DFT (r2SCAN) gives FeTa2O6 (P42/mnm) (non-spin-polarized) (remark: doubtful) a total energy with respect to the ferromagnetically initialised solution of 1255 meV per Fe atom.
revPBE predicts that BaSrZr2O6 (Cmmm) (remark: doubtful: it includes the strain energy of another functional's geometry) has a relative energy vs. the Amm2 polymorph of -0.90 meV/atom.
DFT (r2SCAN) predicts that FeSi-type OsSi (biaxially strained by +1% in the (111) plane) has an E_strain of 4.115 meV/atom and a mean in-plane stress (negative in compression) of 4.823 GPa.
r2SCAN+D3(BJ) gives W4S3Se5 (P3m1) (+1.5% uniaxial strain along [0001]) a reciprocal of the direction-averaged inverse hole effective mass of 0.864 m_e, an E_strain of 0.580 meV/atom and a uniaxial normal stress (compression negative) of 0.709 GPa.
rev-vdW-DF2 gives Zn2PBr (P-6m2) an E_f of 0.00 eV per atom.
Stillinger-Weber (force field) gives CdHgS2 (P3m1) (+2% uniaxial strain along [11-20], other dimensions held) an E_strain of 3.326 meV/atom and a uniaxial normal stress (compression negative) of 2.112 GPa.
SevenNet-0+D3(BJ) (machine-learned potential) predicts that MgCdS2 (R3m) has a mean atomic volume of 23.7 Å³/atom.
vdW-DF-cx gives Mg3GeO4 (Cm) a m_e* of 0.46 m_e.
DFT (PBEsol) predicts that MnCo (Pm-3m) (biaxially strained by +1.5% in the (111) plane) has a DOS near E_F (about ±0.2 eV) of 0.915 states/eV per atom, a mean Fermi speed of 2.945 10⁵ m/s, a DOS spin polarization near E_F of 81.16 %, a largest single-site spin moment (m_max) of 2.767 μB, an E_strain of 6.700 meV/atom and a mean in-plane stress (negative in compression) of 6.541 GPa.
r2SCAN+rVV10 predicts that In2GaNSb2 (Imm2) (remark: doubtful: it includes the strain energy of another functional's geometry) has an E_f of 0.03 eV per atom.
DFT (PBE) gives ordered Cd0.4Zn0.6S0.8Se0.2 (R3m) a mean atomic volume of 23.2 Å³/atom.
DFT (LDA) gives a 2D form of SnSSe a calculated lowest direct band-gap energy E_dir of 0.787 eV.
PET-MAD-S 1.6 (machine-learned potential) gives Pb6S5Se (P-6m2) an E_f of -0.57 eV per atom.
Experiment gives Ni (Fm-3m) at ambient pressure a saturation moment per atom of 0.606 μB (extrapolated to 0 K). DFT (r2SCAN) gives Ni (I4/mmm) (at 4 GPa) a magnetic moment of 0.63 Bohr magnetons per atom.
DFT (r2SCAN) predicts that PbAl2HfO6 (Imm2) (remark: doubtful: it includes the strain energy of another functional's geometry) has an E_f of -2.93 eV per atom.
PET-OMat-S (machine-learned potential) predicts that Ba2LaTaO6 (R-3) (biaxially strained by -2% in the (0001) plane) has an E_strain of 8.093 meV/atom and a mean in-plane stress (negative in compression) of -3.787 GPa.
DFT (PBE) gives WC-type VN (P-6m2) a mean Fermi speed of 2.434 10⁵ m/s.
DFT (LDA) predicts that Y3Sc3GaN7 (R3m) (at the lattice parameters of Y3Sc3InN7) has a calculated lowest direct band-gap energy E_dir of 0.898 eV.
DFT (PBE) predicts that Pb2ZrSnO6 (Amm2) has a calculated electronic band gap of 2.35 eV.
DFT (PBE) gives Hf3RuN4 (R-3m) an E_f of -1.20 eV per atom.
Experimentally, unstrained Te (P3121) has a band gap of 0.34 eV (crystalline Te). r2SCAN+rVV10 predicts that trigonal Te (P3221) (-4.5% uniaxial strain along [1-100]) has a calculated electronic band gap of 0.20 eV.
DFT (LDA) predicts that Mo3VS4Se4 (P3m1) has a magnetic moment of 0.03 Bohr magnetons per atom.
DFT (PBE) predicts that AgCu2Sn (Pm) has a DOS near E_F (about ±0.2 eV) of 0.269 states/eV per atom.
SevenNet-0 (machine-learned potential) predicts that SrAgOF (P4/nmm) has a mean atomic volume of 16.2 Å³/atom.